DFT results

We ran r²SCAN+rVV10 on a single CuInP2S6-type layer of CuAlP2Se6 (uniform polarization reversal at fixed lattice, starting with the dipole pointing up, s is the path length over all atoms) (remark: not checked against measurements) and found that its electrostatic potential discontinuity Δφ(s = 0.25 Å), upper vacuum minus lower is 0.45 V, its electrostatic potential discontinuity Δφ(s = 0.5 Å), upper vacuum minus lower is 0.36 V, its electrostatic potential discontinuity Δφ(s = 0.76 Å), upper vacuum minus lower is 0.24 V, its electrostatic potential discontinuity Δφ(s = 1.01 Å), upper vacuum minus lower is 0.12 V and its electrostatic potential discontinuity Δφ(s = 1.27 Å), upper vacuum minus lower is 0.00 V.